According to r²SCAN, Sc2Ni3Ga5 [Cmc21] has a net magnetization of 0.00 μB/atom.

At the the study of adsorption in HSE06+D4 (starting from r2SCAN's structures) level, the (1 1 0) zinc-blende aluminium arsenide surface shows an E_ads(O) from HSE06+D4 of 0.36 eV, an E_ads(S) from HSE06+D4 of -0.25 eV and an E_ads(O) − E_ads(S) (HSE06+D4) of 0.611 eV.

According to the study of adsorption in HSE06 (starting from r2SCAN's structures), the (0001) InGeSe surface [R-3m, rhombohedral] has a HSE06 adsorption energy of O of 2.87 eV, a HSE06 adsorption energy of S of 1.93 eV and a HSE06 adsorption energy difference ΔE_O* − ΔE_S* of 0.93 eV.

According to r²SCAN, Y10Tl4C3 [I4/mmm] has an equilibrium crystal shape (ECS) elongation of 1, a Wulff shape flatness of 1.89, a fraction of the Wulff shape covered by the predominant {hkl} family of 47 %, an average surface energy of the equilibrium crystal shape of 0.85 J/m², a formation energy E_f of 5 nm NPs of -0.380 eV atom⁻¹ and an equilibrium morphology sphericity of 0.82.